Calculated properties

formula	case	functional	remark	result
α-cristobalite SiO2(101) with a single-silanol density of 4.9 × 10^14 cm⁻²	etch step (*NH)3SiF + HF(g) + HF(g) → (*NH)2SiF2 + *NH2 + HF(g) (HF breaking the Si-N back bond, with a second HF as the proton's relay; NH in place of three of the site's O neighbours), cell area 1.63 nm²	rev-vdW-DF2//r²SCAN+rVV10	not checked against measurements; a proton is already shared or passed in the adsorbed state	total binding energy of the two co-adsorbed molecules before reaction (negative if bound) -1.11 eV
β-Si3N4(0001) (NH2: 6.0 nm⁻², NH: 6.0 nm⁻²)	etch step (*N)2(*NH)Ti(NH2) + HF(g) + H2O(g) → (*N)2(*NH)TiF + H2O(g) + NH3(g) (HF replacing NH2, with H2O as the proton's relay; Ti in place of the reacting Si atom), in-plane cell area of 1.50 nm²	r²SCAN+rVV10	not checked against measurements; a proton is already shared or passed in the adsorbed state	total binding energy of the two coadsorbed reactants relative to the free molecules and surface (negative if bound) -1.84 eV